Calculated properties

Formula	Symmetry	System	Functional	Remark	Result
tetragonal Sc$_{2}$ZrAlC	P4/mmm	-	DFT-r2SCAN	-	density of electronic states g(E) within roughly 0.2 eV on either side of the Fermi level 0.379 states/eV per atom; ħω_p (directional average) 3.215 eV; basal-plane Drude plasma energy ħω_p 2.988 eV; c-axis unscreened plasma energy 3.627 eV; product of resistivity and electron mean free path, averaged over directions 20.73 10⁻¹⁶ Ω m²; basal-plane ρλ 23.95 10⁻¹⁶ Ω m²
tetragonal LaPdZnGe$_{2}$	I$\bar{4}$m2	(110) biaxial strain, ε = -1%	DFT-r2SCAN	-	density of electronic states g(E) within roughly 0.2 eV on either side of the Fermi level 0.243 states/eV per atom; E$_{strain}$ 2.042 meV atom⁻¹; mean in-plane stress (negative in compression) -1.716 GPa
cubic Hf$_{2}$IrRh	Fm$\bar{3}$m	-	r2SCAN+D3(BJ)-ATM	-	density of electronic states g(E) within roughly 0.2 eV on either side of the Fermi level 0.780 states/eV per atom; Fermi velocity averaged over the Fermi surface 5.236 10⁵ m/s
hexagonal TaRuCo	P6$_{3}$/mmc	under 3 GPa pressure	DFT-PBEsol	-	density of electronic states g(E) within roughly 0.2 eV on either side of the Fermi level 0.652 states/eV per atom
rhombohedral W$_{3}$Mo$_{3}$SnGe	R3	lattice fixed to that of Nb$_{3}$Mo$_{3}$SnGe	HISS	-	density of electronic states g(E) within roughly 0.2 eV on either side of the Fermi level 0.432 states/eV per atom
monoclinic HfMnAu$_{4}$	C2/m	-	r2SCAN+rVV10	-	density of electronic states g(E) within roughly 0.2 eV on either side of the Fermi level 0.312 states/eV per atom; spin polarization near E$_{F}$ 23.42 %; highest spin moment of any atom 4.336 Bohr magnetons
hexagonal Ti$_{6}$AlSb$_{2}$	P$\bar{6}$2m	lattice fixed to that of Ti$_{6}$SnSb$_{2}$	vdW-DF-C09	-	density of electronic states g(E) within roughly 0.2 eV on either side of the Fermi level 0.513 states/eV per atom
hexagonal ScVB$_{4}$	P6/mmm	-	DFT-r2SCAN	-	density of electronic states g(E) within roughly 0.2 eV on either side of the Fermi level 0.196 states/eV per atom; ħω_p (directional average) 3.883 eV; basal-plane Drude plasma energy ħω_p 4.304 eV; c-axis unscreened plasma energy 2.858 eV; product of resistivity and electron mean free path, averaged over directions 17.09 10⁻¹⁶ Ω m²; basal-plane ρλ 13.78 10⁻¹⁶ Ω m²
tetragonal TaHfWMo	P4mm	lattice fixed to that of TaNbWMo	DFT-HSE06	-	density of electronic states g(E) within roughly 0.2 eV on either side of the Fermi level 0.920 states/eV per atom; Fermi velocity averaged over the Fermi surface 6.079 10⁵ m/s
LuZr3	P4/mmm	-	DFT-r2SCAN	-	density of electronic states g(E) within roughly 0.2 eV on either side of the Fermi level 1.355 states/eV per atom; Fermi velocity averaged over the Fermi surface 2.722 10⁵ m/s; ħω_p (directional average) 4.011 eV; basal-plane Drude plasma energy ħω_p 4.022 eV; c-axis unscreened plasma energy 3.989 eV; product of resistivity and electron mean free path, averaged over directions 11.48 10⁻¹⁶ Ω m²
tetragonal Ti$_{3}$O$_{4}$	I4/mmm	-	N12	-	density of electronic states g(E) within roughly 0.2 eV on either side of the Fermi level 0.323 states/eV per atom
orthorhombic TaRuIrAl	Pmmm	lattice fixed to that of TaRuIrCo	WC	-	density of electronic states g(E) within roughly 0.2 eV on either side of the Fermi level 0.756 states/eV per atom; Fermi velocity averaged over the Fermi surface 4.119 10⁵ m/s
cubic Gd$_{3}$ScO	Pm$\bar{3}$m	under 6 GPa pressure	DFT-PBEsol	not the ground state	density of electronic states g(E) within roughly 0.2 eV on either side of the Fermi level 0.873 states/eV per atom; spin polarization near E$_{F}$ -26.28 %; highest spin moment of any atom 6.916 Bohr magnetons
ScGe2InSe5	P3m1	-	TASK	-	density of electronic states g(E) within roughly 0.2 eV on either side of the Fermi level 0.223 states/eV per atom
cubic ScZrRh$_{2}$	Fm$\bar{3}$m	-	DFT-r2SCAN	-	density of electronic states g(E) within roughly 0.2 eV on either side of the Fermi level 0.763 states/eV per atom; Fermi velocity averaged over the Fermi surface 4.615 10⁵ m/s
In2Ga2NSb3	P3m1	+1.2% shear strain between [11-20] and [0001]	DFT-r2SCAN	-	density of electronic states g(E) within roughly 0.2 eV on either side of the Fermi level 0.143 states/eV per atom; E$_{strain}$ 0.279 meV atom⁻¹; shear stress τ 0.281 GPa
anti-ThCr2Si2-type La$_{2}$BiO$_{2}$	-	-	DFT (LDA)	-	density of electronic states g(E) within roughly 0.2 eV on either side of the Fermi level 0.155 states/eV per atom
trigonal PdNi$_{2}$InSb	P3m1	-	HSE12	-	density of electronic states g(E) within roughly 0.2 eV on either side of the Fermi level 0.342 states/eV per atom
tetragonal Ta$_{4}$FeCo	I422	[110]–[001] shear strain: +1.5%	DFT-PBEsol	-	density of electronic states g(E) within roughly 0.2 eV on either side of the Fermi level 1.004 states/eV per atom; E$_{strain}$ 0.701 meV atom⁻¹; shear stress τ 0.997 GPa
MnCo2Sn3	Cmmm	-1% biaxial strain in the (100) plane	DFT-r2SCAN	-	density of electronic states g(E) within roughly 0.2 eV on either side of the Fermi level 0.570 states/eV per atom; spin polarization near E$_{F}$ -2.50 %; highest spin moment of any atom 3.403 Bohr magnetons; E$_{strain}$ 2.262 meV atom⁻¹; mean in-plane stress (negative in compression) -2.060 GPa
V6TaMo	P4/mmm	-	rMS-RPBEl	-	density of electronic states g(E) within roughly 0.2 eV on either side of the Fermi level 1.629 states/eV per atom
tetragonal SrMgIn$_{2}$Al	I$\bar{4}$m2	-	DFT (LDA)	-	density of electronic states g(E) within roughly 0.2 eV on either side of the Fermi level 0.282 states/eV per atom
tetragonal Sr$_{4}$Ag$_{2}$N	I4/mmm	-	DFT-r2SCAN	-	density of electronic states g(E) within roughly 0.2 eV on either side of the Fermi level 0.474 states/eV per atom
tetragonal MgNbPt$_{2}$	P4/mmm	-	r2SCAN-L	doubtful	density of electronic states g(E) within roughly 0.2 eV on either side of the Fermi level 0.435 states/eV per atom; Fermi velocity averaged over the Fermi surface 5.538 10⁵ m/s